Relaxed structures from a DFT study of the aqueous cleavage of the Si-N bond of Si(NH2)3-NH2 (a cluster model of silicon nitride) by HF; no further explicit waters

They can include metastable forms and fragments. Learned potentials proposed many of the starting structures.

The reactants' complex (1 F, 9 H, 4 N and 1 Si atoms, singlet), relaxed in B3LYP-D4 in a continuum of water:
15
pbc="F F F"
N 1.517 0.872 0.004
Si 0.095 0.012 -0.413
N -0.021 -1.697 -0.425
N -0.294 0.509 -1.995
N -0.989 0.436 0.934
F -0.162 -0.42 3.089
H 1.845 0.884 0.968
H 2.304 0.892 -0.641
H 0.435 -2.23 -1.163
H -0.009 -2.219 0.449
H -0.157 1.469 -2.301
H -1.014 0.04 -2.539
H -1.095 1.446 1.061
H -1.931 0.05 0.828
H -0.525 -0.045 2.144

The products' complex (1 F, 9 H, 4 N and 1 Si atoms, singlet), relaxed in B3LYP-D4 in a continuum of water:
15
pbc="F F F"
N 0.208 2.709 -0.514
Si 0.574 1.043 -0.37
N -0.847 0.175 -0.626
N 1.34 0.364 1.002
N -1.018 -2.775 0.192
F 1.742 0.873 -1.51
H 0.962 3.382 -0.639
H -0.527 3.107 0.068
H -1.584 0.513 -1.239
H -0.941 -0.822 -0.385
H 0.815 0.273 1.869
H 2.313 0.589 1.2
H -1.699 -3.361 -0.296
H -0.106 -3.218 0.058
H -1.232 -2.854 1.19

An intermediate (1 F, 9 H, 4 N and 1 Si atoms, singlet), relaxed in B3LYP-D4 in a continuum of water:
15
pbc="F F F"
N 0.079 0.618 -1.694
Si -0.3 0.46 -0.001
N 0.82 -1.252 0.002
N -1.658 -0.514 0.495
N 0.796 1.091 1.198
F -1.239 1.9 -0.003
H 0.886 0.16 -2.11
H -0.073 1.523 -2.131
H 0.785 -1.737 0.904
H 0.503 -1.925 -0.702
H -1.685 -1.518 0.335
H -2.588 -0.118 0.388
H 1.369 0.481 1.776
H 0.496 1.901 1.734
H 1.809 -1.069 -0.193
